PdSi/AlGaN₂(0001) Schottky contact by r2SCAN => interface energy 1.02 J m⁻²
tetragonal SrCaZn (No. 129) by r2SCAN => g(EF) 0.59 per eV per atom
Si(111) deposited on ScAlN₂(010) [wurtzite (10-10)] by r2SCAN+rVV10 => ideal work of separation (W_sep) 2.12 J m⁻², interface dipole potential 2.85 eV
monoclinic La₂ZnAl₂ (No. 12) by r2SCAN => principal EFG component Vzz at the Zn site 2.41 ×10²¹ V/m², EFG asymmetry parameter η at the Zn site 0.73, Zn quadrupolar coupling constant CQ (absolute value) 7.11 MHz, highest-frequency Zn NQR line 1.97 MHz